| formula | symmetry | method | result |
|---|---|---|---|
| tetragonal CuCm2O4 | I4/mmm, No. 139 | r2SCAN+U | average partial charge on copper by Bader partitioning 1.01 e; mean net atomic charge of curium from Bader analysis 2.10 e; average partial charge on oxygen by Bader partitioning -1.30 e |
| orthorhombic intermetallic CaInGa3 | Pmn21, No. 31 | DFT-r2SCAN | average partial charge on calcium by Bader partitioning 1.36 e; average partial charge on indium by Bader partitioning -0.31 e; average partial charge on gallium by Bader partitioning -0.35 e |
| cubic TaO (tantalum oxide) | Pm-3m, No. 221 | DFT-r2SCAN | average partial charge on tantalum by Bader partitioning 1.36 e; average partial charge on oxygen by Bader partitioning -1.36 e |
| cubic intermetallic Sr2Pt | Fm-3m, No. 225 | DFT-r2SCAN | average partial charge on strontium by Bader partitioning 1.21 e; average partial charge on platinum by Bader partitioning -2.42 e |